First-principles data

compound, symmetry, system, functional, remark, result
intermetallic Li2AgSn2, "I41/amd, no. 141", r2SCAN structure, LAK + Boltzmann transport with a constant mean free path, the same calculation in r2SCAN missed its lab check, ordinary Hall coefficient R_0 at 295 K in a weak field parallel to a (negative for electron-like carriers) 8.45 ×10⁻¹⁰ m³/C; low-field ordinary Hall coefficient R_H at 295 K for B ∥ c 5.31 ×10⁻¹⁰ m³/C; direction-averaged ordinary low-field Hall coefficient R_H at 295 K (negative for electrons) 7.40 ×10⁻¹⁰ m³/C
substitutional N on the O site in amorphous Ga-Zn-O (Ga:Zn = 5:1), -, "at an O site originally bonded to Ga at 1.87 Å, Ga at 1.93 Å, Ga at 1.95 Å", r2SCAN meta-GGA, "a learned potential made the glass; not checked against measurements, and a related check on crystals missed; a single hole may be bound too weakly; one site in one model", effective two-electron correlation energy (U_eff) 0.21 eV
one Cu adatom on Cu(111) with substitutional Sn at x = 0.25 in the first atomic layer, -, -, transition-state theory on RPBE with r2SCAN+rVV10's prefactor, "not checked against measurements; the added element's arrangement is assumed; the prefactor is assumed, and may be tenfold off", rate constant k_ex(25 °C) per path for exchange with a surface atom 0.039 s⁻¹; rate constant k_ex(100 °C) per path for exchange with a surface atom 23 s⁻¹; rate constant k_ex(250 °C) per path for exchange with a surface atom 35000 s⁻¹; rate constant k_ex(400 °C) per path for exchange with a surface atom 2e+06 s⁻¹
m-hafnium oxide, -, "substitutional Cu on the Hf site, charge -1, spin 1, about C1 symmetry, nucleus: O with 1 Cu at 2.12 Å and 3 Hf at 2.13 to 2.23 Å, 2.12 Å from the atom with the most spin", DD-PBE0 on HSE06 geometries, the ground state is unsure, ¹⁷O A_iso -21.6 MHz; electron–nuclear dipolar coupling constant T for ¹⁷O (A∥ = A_iso + 2T) -8.68 MHz; C_Q(¹⁷O) -2.75 MHz; net unpaired spin inside the atomic Voronoi polyhedron 0.097 electrons
the gas-phase reaction InMe2(NH2) → InMe(NH2) + Me, -, -, r2SCAN-D4//PBE0-D3(BJ), not checked against measurements, bond strength as the dissociation enthalpy at T = 298 K 240.3 kJ mol⁻¹
intermetallic Ca3Ag8, "Im-3m, no. 229", r2SCAN structure, HSE06 + Boltzmann transport with a constant mean free path, the same calculation in r2SCAN missed its lab check, Hall carrier density at 295 K from the absolute value of the average Hall coefficient 1.76 ×10²² cm⁻³; Hall-effect mobility at 295 K per nm of carrier mean free path 1.79 cm²/Vs
gaseous borazine, -, -, r2SCAN-D4//ωB97X-D3(BJ), this method's mean absolute error is over its lab check's limit, vertical ionisation energy (VIE) 10.03 eV
bare Pnma-NiSi(010) (shortest cell edge along b), -, "surface Si atom (bonded to 4 Ni and Si, and to Cl of the adsorbate; level with the adsorbate-free surface's top heavy atom; one of 2 alike) beside reacted Si2Cl6 (split into Cl4Si2 (on Ni and Si) and 2 × Cl (on Si)), coverage 0.89 per nm²", PBEsol ΔSCF on r2SCAN+rVV10 geometries, "its lab check passed, but had no case like this; the thin slab distorts; the surface is metastable, as it has a lower form; other products may be lower", "Si 2p3/2 binding energy (referenced to the Fermi level, calibrated to one measured line) 99.97 eV; Si 2p3/2 binding energy shift relative to the substrate peak 0.21 eV"